Calculated properties

Formula & Symmetry & Functional & Volume [A^3/atom] \\
\hline
As1 Cs2 K1 & P63/mmc & r2SCAN+rVV10 & 42.8 \\